Calculated properties

Crystal, Symmetry, Functional, Plasma frequency [eV], Rms Fermi velocity [×10⁵ m/s], Resistivity times mean free path [×10⁻¹⁶ Ω m²], Lowest plasma frequency [eV], Highest plasma frequency [eV], Resistivity times mean free path along best axis [×10⁻¹⁶ Ω m²]
monoclinic Ba₂La₃Te₆ (barium lanthanum telluride), "C2/m, no. 12", r²SCAN+rVV10, 2.15, 4.61, 49.9, 2.02, 2.27, 45.1